DFT results

r²SCAN+U+rVV10 run on ZrVO4 (P2/c) finished: energy of formation = -3.15 eV per atom
r²SCANh run on triclinic V₂TiO₄ (P1̄) finished: energy of formation = -2.88 eV per atom
r²SCAN+rVV10 run on tetragonal GaBa₅I₄ (I4/m) finished: density = 4.91 g/cm³, energy above competing phases = 2 meV/atom, cohesive energy = 3.41 eV/atom, states at Fermi level = 0.34 per eV per atom
r²SCAN+rVV10 run on Pr2PdBi4 (P-4m2) finished: bulk modulus = 64 GPa
r²SCAN run on double perovskite barium holmium niobate finished: density = 6.95 g/cm³, energy above competing phases = -72 meV/atom
HSE06 run on orthorhombic MgTl₂Te₂ (Ibam) finished: computed least direct gap = 1.89 eV, computed band gap with spin-orbit coupling = 1.52 eV
r²SCAN+rVV10 run on SiSe (Pnma), no spin finished: volume = 21.6 Å³ per atom
r²SCAN run on orthorhombic AuLaCaSi₃ (Fmmm), (011) slab finished: work function = 3.04 eV
r²SCAN0 run on monoclinic IrBi₇Ag₈F₃₂ (C2/m), no spin finished: volume = 15.0 Å³ per atom
r²SCAN+rVV10 run on SrPd3Cu2 (P6/mmm), (30-31) surface finished: work function = 3.94 eV
r²SCAN+rVV10 run on BaLaCuS3 (Pnma) finished: computed band gap = 1.24 eV
RPA, on RPBE's structures run on orthorhombic SnZnAg₆ (Pmm2), (010) slab, sites: 2 (remark: relaxed again to a volume 8% larger than its try's) finished: adsorption energy of CO in the RPA = 0.02 eV